Calculated properties

DD-PBE0 gives hydrogen interstitial (H_i) in amorphous In-Ge oxide with In:Ge = 5:1 (site-averaged) (remark: a learned potential made the glass; leaves out levels buried in the valence band, so may be too shallow) an E_KS(H, occupied) − E_C at charge state -1 of -2.51 eV.
HSE06 gives interstitial H in amorphous InGaZnO4 (mean over 9 sites with 2 In around the site) (remark: a learned potential made the glass; probably too shallow; leaves out levels buried in the valence band) an E_KS(H, occupied) − E_C at charge state -1 of -2.16 eV.
r²SCAN gives hydrogen interstitial (H_i) in amorphous In-Nb oxide with In:Nb = 5:1 (site-averaged) (remark: a learned potential made the glass; probably too shallow; leaves out levels buried in the valence band, so may be too shallow) an E_KS(H, occupied) − E_C at charge state -1 of -1.56 eV.
r²SCAN predicts that hydrogen interstitial (H_i) in amorphous In-Y oxide with In:Y = 5:1 (site-averaged) (remark: a learned potential made the glass; probably too shallow; leaves out levels buried in the valence band, so may be too shallow) has an E_KS(H, occupied) − E_C at charge state -1 of -1.14 eV.